First-principles data

According to PBE, ZrTi3NbN5 (I4mm) (-3% biaxial strain in the (001) plane) has an atomic volume of 9.9 Å³ per atom.

At the PW91 level, ordered Cd₀.₅Zn₀.₅ (P6̄m2) shows an atomic volume of 19.1 Å³ per atom.